Simulation summary

orthorhombic ZrRhGe (zirconium rhodium germanide) [Pnma, orthorhombic]; r²SCAN; T_c (μ* = 0.10) 4.3 K; T_c (μ* = 0.16) 1.9 K
cubic Lu3SnC (lutetium tin carbide) [Pm-3m, cubic]; PBEsol + SOC; T_c (μ* = 0.10) 0.00 K; T_c (μ* = 0.16) 0.00 K